First-principles data

DFT-r2SCAN run on Pt3Ge (space group No. 74) finished: absorptive part of the interband relative permittivity at 0.5 eV = 43, absorptive part of the interband relative permittivity at 0.75 eV = 35, absorptive part of the interband relative permittivity at 1 eV = 31, absorptive part of the interband relative permittivity at 1.25 eV = 31, absorptive part of the interband relative permittivity at 1.5 eV = 32, absorptive part of the interband relative permittivity at 2 eV = 36
DFT-r2SCAN run on Na3Mn3TaSe8 (space group R-3m) finished: volume = 23.0 A^3/atom